First-principles data

Q: What does r2SCAN give for Sr2PdPt3Si4 (space group No. 115)?
A: The bulk modulus is 122 GPa.

Task: estimate the r2SCAN+U result for PbCrO(BO3) (space group No. 62).
Answer: bulk modulus 87 GPa

Task: estimate the r2SCAN result for aluminum nitride (space group No. 136).
Answer: bulk modulus 199 GPa
Experimentally, AlN (4-coordinated, P63mc) has a bulk modulus of 194 GPa.

Q: What does r2SCAN give for CsV2OS2 (space group No. 123)?
A: The bulk modulus is 60 GPa.

Q: What does r2SCAN give for RuIrB2 (space group No. 187)?
A: The bulk modulus is 327 GPa.

Q: What does r2SCAN give for CdSnF6 (space group No. 148)?
A: The bulk modulus is 18 GPa.

Task: estimate the r2SCAN result for MnIrPdAl (space group No. 119).
Answer: bulk modulus 196 GPa

Q: What does r2SCAN give for CuPSe3 (space group No. 136)?
A: The bulk modulus is 25 GPa.